bare Ru(0001), RuO4 adsorbed on a full inhibitor layer of 1-octanethiol (bound by OctSH → C8H17S* + ½ H2; 5.7 per nm²), 1.57 nm² cell, gas at 10 Pa by transition-state theory on rev-vdW-DF2//r²SCAN+rVV10 (remark: not checked against measurements; it binds more strongly between the inhibitors; the adsorbed precursor is ionized, so this holds only at about one per cell; with estimated vibrations) -> log10 of the equilibrium site occupancy (fraction of sites) by the intact molecule at 250 °C, neglecting reactions -6.2
TiN(111), with a full layer of O in the places of the next N, and H on one O in three, carrying the product of O-H* + Ru(dmbd)(CO)3 → O-Ru(CO)3(dmbd·H)*, reaction Ru(CO)3(dmbd·H)* + H2 → Ru(CO)2(dmbd·H)(H2)* + CO, 0.93 nm² cell by RPBE//r²SCAN+rVV10 (remark: not checked against measurements; a structure isn't fully relaxed) -> E(adsorbed products) − E(separated reactants) -0.02 eV, by-product desorption energy -0.11 eV
clean amorphous HfO$_2$, reaction HfCp(NMe2)3 → Hf(C5H5)(NMe2)2* + NMe2* (HfCp(NMe2)3 = (cyclopentadienyl)tris(dimethylamido)hafnium), 1.19 nm² cell by ωB97M-V//r²SCAN+rVV10 (remark: not checked against measurements; one patch of a glass that a learned potential made) -> adsorbed-product state energy with respect to the isolated reactants (with annealing of the surface) -4.51 eV
clean (111) facet of Cu, bis(ethylcyclopentadienyl)ruthenium adsorbed on a full inhibitor layer of butyl(dimethylamino)dimethylsilane (bound by SiMe2(nBu)(NMe2) → SiC8H20N* + ½ H2; 1.3 per nm²), less one molecule per cell,, 1.48 nm² cell by rev-vdW-DF2//r²SCAN+rVV10 (remark: not checked against measurements) -> molecular adsorption energy (negative if bound) -0.95 eV
clean (110) facet of W, reaction Ta(NtBu)(NMe2)3 → C10H26N4Ta* + H* (by C-H scission; Ta(NtBu)(NMe2)3 = (tert-butylimido)tris(dimethylamido)tantalum) at a full inhibitor layer of aniline (bound by aniline → C6H6N* + ½ H2; 2.7 per nm²), less one molecule per cell,, 1.48 nm² cell, gas at 10 Pa by transition-state theory on r²SCAN+rVV10 (remark: not checked against measurements; with estimated vibrations) -> base-10 logarithm of the reverse rate coefficient in s⁻¹ at 250 °C 2.8, log10 of the reactive sticking probability at 250 °C -4.4
β-Si3N4(0001) with 6.0 OH and 6.0 NH per nm², carrying the product of O-H* + Ru(cymene)(chd) → O-Ru(cymene)(chd·H)*, reaction Ru(cymene)(chd·H)* + H2 → RuH(cymene)(chd·H)* + H* (with that H on an atom that held the fragment), 1.50 nm² cell, gas at 10 Pa by transition-state theory on r²SCAN+rVV10 (remark: not checked against measurements; a by-product's leaving isn't counted; a lower path may exist; a product has no bond to the surface, and might desorb; other bonds change too; the product can fall back, so it assumes a further step that takes 1 s; the slab has a lower form; with estimated vibrations) -> log10 of the net rate per site in s⁻¹ at 150 °C, ignoring competing reactions -8.5, log10 of the net rate per site in s⁻¹ at 250 °C, ignoring competing reactions -6.0, log10 of the net rate per site in s⁻¹ at 350 °C, ignoring competing reactions -5.7, log10 of the net rate per site in s⁻¹ at 450 °C, ignoring competing reactions -6.1
a-SiO$_2$ slab with 4.1 surface OH per nm², reaction O-H* + MoO2Cl2 → O-MoO2Cl* + HCl at a full inhibitor layer of phenol (bound by phenol + OH* → C6H5O* + H2O; 4.1 per nm²), less one molecule per cell,, 1.45 nm² cell by rev-vdW-DF2//r²SCAN+rVV10 (remark: not checked against measurements; one patch of a glass that a learned potential made; the slab has a lower form) -> apparent activation energy relative to the separated reactants 1.11 eV, activation barrier relative to the adsorbed state 1.54 eV, E(adsorbed products) − E(separated reactants) 0.97 eV, reaction energy from the separated reactants to the separated products 0.50 eV
a-MoO$_3$ surface (4.1 OH nm⁻²) representing the native oxide of molybdenum, reaction [C2H5O]* + Ru(tmm)(CO)3 → [C2H5O]Ru(tmm)(CO)2* + CO (Ru(tmm)(CO)3 = tricarbonyl(trimethylenemethane)ruthenium) at a full inhibitor layer of ethanol (bound by EtOH + OH* → C2H5O* + H2O; 3.4 per nm²), less one molecule per cell,, 1.46 nm² cell by optB88-vdW//r²SCAN+rVV10 (remark: not checked against measurements; one patch of a glass that a learned potential made) -> E(adsorbed products) − E(separated reactants) 0.65 eV, reaction energy from the separated reactants to the separated products 0.93 eV
(0001) surface of wurtzite CoO bearing 5.7 bridging OH groups per square nanometre, representing cobalt native oxide, reaction C3H9Si* + H2O → C3H10OSi + H* at a full inhibitor layer of (dimethylamino)trimethylsilane (bound by SiMe3(NMe2) + H* → SiC3H9* + C2H7N; 2.8 per nm²), 1.40 nm² cell by optB88-vdW//r²SCAN+rVV10 (remark: r2SCAN+rVV10 missed its lab check on layers' densities and losses; a higher saddle may lie on the way; a lower path may exist; includes a rearrangement of the surface; the saddle covers only part of the step; this method nearly closes the oxide's gap) -> activation barrier relative to the adsorbed state 1.27 eV
clean (111) facet of Rh, reaction C4H9S* → C4H8 + SH* at a full inhibitor layer of butanethiol (bound by BuSH → C4H9S* + ½ H2; 7.0 per nm²), 0.99 nm² cell by transition-state theory on optB88-vdW//r²SCAN+rVV10 (remark: r2SCAN+rVV10 missed its lab check on layers' densities and losses; a higher saddle may lie on the way; a lower path may exist; its electronic state is in doubt; r2SCAN+rVV10's magnetism here may be an artefact; with estimated vibrations) -> Arrhenius E$_a$,fwd at 250 °C 2.25 eV, base-10 logarithm of the forward rate constant in s⁻¹ at 250 °C -8.9, base-10 logarithm of the reverse rate coefficient in s⁻¹ at 250 °C -3.1